Simulation summary

Calculations on Cu_Ge in CaIrO3-type magnesium metagermanate (1-in-6 replacement) with DD-RSH-CAM yield a total spin moment m_s of the cell of 3 μ_B and a largest local spin magnetic moment μ_spin of 1.286 μ_B.

With TPSS, we obtain for a (10-10) slab of potassium bismuth disulfide (KBiS2) [P-3m1] (14.0 Å thick film) an electron affinity χ of 3.4 eV.

Calculations on P_Se (site 4 of 4) in a sheet of Zr3TaSe8 (x_P = 12.5%) with r2SCAN+SOC yield a mean density of states in a window of roughly ±0.4 eV centred on E_F of 0.145 states/eV per atom.

With r²SCAN, we obtain for the (110) FePd2Cu surface [P4/mmm] (3.8 Å thick film) a work function Φ of 4.7 eV.

With PBEsol, we obtain for Pb_Zr (15-fold site) in Zr3AlS [Cmcm] (1-in-18 replacement) a mean density of states in a window of roughly ±0.4 eV centred on E_F of 0.631 states/eV per atom.

With LMBJ, we obtain for Mg6Zn2Se5STe2 [Fmm2] a theoretical bandgap of 2.8 eV.

Calculations on TaV5Rh2 [P-4m2] with r2SCAN+SOC yield a mean density of states in a window of roughly ±0.4 eV centred on E_F of 0.888 states/eV per atom.

Calculations on neutral V_Na (site 1 of 3) in Na3HgF6 [R3] (supercell of 30 atoms) with PBEsol (remark: doubtful: the average over energy may be far from the value at the Fermi level itself, and can even change the other way) yield a mean density of states in a window of roughly ±0.4 eV centred on E_F of 0.568 states/eV per atom.

Calculations on ordered PbS0.5Se0.5 [Pmn2_1] with PBEsol (remark: without LO-TO splitting) yield an ω_max(Γ) of 179 cm-1.

Calculations on titanium orthosilicate (TiSiO4) [P-42_1m] with r²SCAN yield a ΔE_f of -3.0 eV per atom.

Calculations on Re_Pb in plumbic oxide (PbO2) [Pnma] (1-in-8 replacement) with MS0 yield a mean density of states in a window of roughly ±0.4 eV centred on E_F of 0.085 states/eV per atom.

Calculations on a neutral Tl interstitial in YTlGeBr6 [P312] (27-atom cell, from the pure elements) with PBEsol yield an E_f of 1.5 eV.